Simulation summary

| Crystal | Case | Functional | Remark | Isotropic ¹¹⁹Sn hyperfine coupling constant A_iso [MHz] | Anisotropic ¹¹⁹Sn hyperfine coupling constant b (A∥ = a + 2b) [MHz] |
|---|---|---|---|---|---|
| tetragonal rutile tin dioxide | defect pair of a gallium atom occupying a tin lattice site and a tantalum atom occupying a tin lattice site (Ga_Sn–Ta_Sn), charge +1, spin 1/2, about Cs symmetry, nucleus: Sn with 6 O at 2.06 to 2.07 Å, 4.66 Å from the atom with the most spin | PBEsol on HSE06 geometries | the isotropic part lacks core polarization | 29.7 | 0.43 |